DFT results

r2SCAN+D3(BJ) run on MgZn2Te3 (Cm), neutral Mg vacancy (site 1 of 2), 36-atom cell, from the pure elements (remark: doubtful: it includes the strain energy of another functional's geometry) finished: energy of formation = 3.92 eV
r2SCAN run on lead fluoride (PbF2) (#92), (001) surface plane, 6.0 Å thick finished: surface energy per unit area = 0.39 J/m2
rev-vdW-DF2 run on NbSi6C7 (#160) (remark: doubtful: it includes the strain energy of another functional's geometry) finished: heat of formation = -0.15 eV atom⁻¹
AM05 run on GeSi2 (#12), substitutional B on the Si site (site 3 of 4), sublattice concentration 1/16 finished: computed max. energy gap near EF = 0.348 eV, computed occupied-unoccupied gap = 0.000 eV
PBEsol run on ordered Zr0.5Ti0.5Si (100) (#31), 7.4 Å thick finished: surface energy per unit area = 2.09 J/m2
PBE run on TiIrO4 (#119), neutral Ti vacancy, 30 atoms/cell finished: average outward movement of the atoms coordinating the defect site = 0.211 Å, largest displacement of a host atom = 0.401 Å
PBE run on Zr3Ti4NbN8 (#6) finished: unit-cell parameter a = 5.418 Å, cell length b = 3.117 Å, cell parameter along the c axis = 10.32 Å, β (conventional cell) = 100.0 deg
MACE-MPA-0 (machine-learned potential) run on TiVCo2Si2 (100) (#31), 3.6 Å thick finished: surface energy per unit area = 2.33 J/m2
r2SCAN run on Heusler LaCu2In finished: electronic density of states near the Fermi level (within about 0.2 eV) = 0.366 states/eV per atom, mean magnitude of the group velocity on the Fermi surface = 5.865 10⁵ m/s
PBE+D3(BJ) run on TiCrI6 (R3), sheet, 1 layer finished: mean NN distance = 2.744 Å, height difference Δz between the highest and lowest atoms = 3.179 Å, unit-cell parameter a = 6.905 Å
PBEsol run on YGa2 (11-20) (#191), 10.6 Å thick finished: work function Φ = 4.36 eV
PBE run on Ge2N2O, (110) film, about 9 Å thick, with As for the outermost N finished: electron affinity = 4.95 eV
HSEsol run on InGaO3 (#194) finished: computed max. energy gap near EF = 2.853 eV, computed occupied-unoccupied gap = 2.853 eV; vs measured: InGaO3 (β-Ga2O3 type, C2/m): band gap 3.3 eV (approximate)
PET-OMAD-S (machine-learned potential) run on ScCuSi (10-10) (#189), 11.0 Å thick finished: surface energy per unit area = 1.94 J/m2
PBE run on Fe2RuPb (110) (#225), 6.5 Å thick finished: net spin moment = 1.59 μB per atom
r2SCAN run on Hf6In5 (#194) finished: electronic density of states near the Fermi level (within about 0.4 eV) = 0.844 states/eV per atom